Computed values

Formula	Symmetry	System	Theory	Remark	Result
(100) PdPb2 surface	No. 140	film thickness 17.2 Å	SG4	-	work function 3.71 eV
(100) KNa2VO4 surface	No. 121	film thickness 11.5 Å	DFT (PBEsol)	-	E_vac − E_CBM 2.63 eV
(100) Pt8In surface	No. 139	film thickness 8.4 Å	HSE12s	-	calculated energy gap 0.00 eV
Ca3Al2O6	I4/mmm	-	rigid-ion Morse (force field)	without LO-TO splitting	ω_max(Γ) 786 cm⁻¹